DFT results

Formula	Method	Most stable charge with Fermi level in mid gap [e]	Only stable charge [e]
OH on an outer site of N in free-standing monolayer MoSi2N4	HSE06 hybrid DFT	0.00	0.00